Calculated properties

HSE06 hybrid DFT predicts that Hf5ZrZn2O2 [Amm2] has a density of states within about 0.2 eV of the Fermi energy of 0.389 states/eV per atom.
HSE06 hybrid DFT predicts that monoclinic SnGaInPt3La3 [Pm] (-1.5% (100) biaxial strain) has a density of states within about 0.2 eV of the Fermi energy of 0.529 states/eV per atom, a strain-induced change in total energy of 5.519 meV atom⁻¹ and an avg. in-plane stress (+ = tension) of -2.597 GPa.
r2SCAN meta-GGA gives rhombohedral CrNb3C3 [R3m] (+0.75% (0001) biaxial strain) a density of states within about 0.2 eV of the Fermi energy of 0.295 states/eV per atom, a strain-induced change in total energy of 2.321 meV atom⁻¹ and an avg. in-plane stress (+ = tension) of 4.304 GPa.
PBEsol+U gives Ba2Cu2BiSbF2 [P4mm] a density of states within about 0.2 eV of the Fermi energy of 0.365 states/eV per atom.
HSE12s gives NaCl-type HgSe a density of states within about 0.2 eV of the Fermi energy of 0.389 states/eV per atom and an average Fermi velocity of 6.517 10⁵ m/s.
DFT-LDA predicts that tetragonal SnInMgSb [P4mm] (-0.75% strain applied along the [001] axis) (remark: doubtful) has a density of states within about 0.2 eV of the Fermi energy of 0.426 states/eV per atom and an average Fermi velocity of 9.087 10⁵ m/s.
HSE06 hybrid DFT gives In6GaBi [P4/mmm] a density of states within about 0.2 eV of the Fermi energy of 0.388 states/eV per atom.
v2-sregTM predicts that TiSe2 [P63/mmc] has a density of states within about 0.2 eV of the Fermi energy of 0.343 states/eV per atom.
HSE06 hybrid DFT gives HgSnS [Cmcm] a density of states within about 0.2 eV of the Fermi energy of 0.078 states/eV per atom.
r2SCAN meta-GGA predicts that rhombohedral PtIrGe2Si2 [R-3m] (at the lattice parameters of IrNiGe2Si2) has a density of states within about 0.2 eV of the Fermi energy of 0.188 states/eV per atom.
DFT-LDA predicts that tetragonal CoFe7 [I4/mmm] has a density of states within about 0.2 eV of the Fermi energy of 0.990 states/eV per atom, a spin polarization near E_F of 26.27 %, a maximum site-projected spin moment of 2.235 μ_B, a MAE per atom (> 0 for easy axis) of -0.007 meV atom⁻¹, a MAE density (easy axis if positive) of -0.100 MJ/m³ and an orbital magnetic moment μ_L of the most magnetic species of 0.035 μ_B.
r2SCAN meta-GGA gives trigonal AlNdSi2 [P-3m1] ((0001) biaxial strain, ε_∥ = +2.4%, ε_⊥ = 0) (remark: doubtful: the cell isn't fully relaxed) a density of states within about 0.2 eV of the Fermi energy of 0.783 states/eV per atom, a spin polarization near E_F of 62.63 %, a maximum site-projected spin moment of 2.990 μ_B and an avg. in-plane stress (+ = tension) of 4.303 GPa.
WC gives orthorhombic BiInZr4 [Cmmm] (+3% (100) biaxial strain) a density of states within about 0.2 eV of the Fermi energy of 0.748 states/eV per atom.
r2SCAN-L predicts that ζ-Ti4N3 has a density of states within about 0.2 eV of the Fermi energy of 0.537 states/eV per atom.
DFT (PBEsol) gives tetragonal AgW4 [I4/m] a density of states within about 0.2 eV of the Fermi energy of 0.762 states/eV per atom, a Hill shear modulus of 83.80 GPa, an E_VRH of 227.7 GPa, a second-order elastic constant C11 of 381.8 GPa, a second-order elastic constant C12 of 172.8 GPa and a second-order elastic constant C13 of 234.2 GPa.
vdW-DF3-opt1 predicts that trigonal BaSi2 [P-3m1] (-0.8% uniaxial strain along [11-20]) has a density of states within about 0.2 eV of the Fermi energy of 0.323 states/eV per atom and an average Fermi velocity of 5.632 10⁵ m/s.